First-principles data

Q: What does rev-vdW-DF2 give for a bilayer of boron phosphide on WSSe (S-W-Se from the bottom) sliding from AbA Bc to AbA Ca stacking (sites lettered from the bottom, anions in capitals, strained to a common lattice) (remark: not checked against measurements; sensitive to the choice of valence shells)?
A: The interlayer binding energy (in AbA Bc stacking) is 22.80 meV/Å².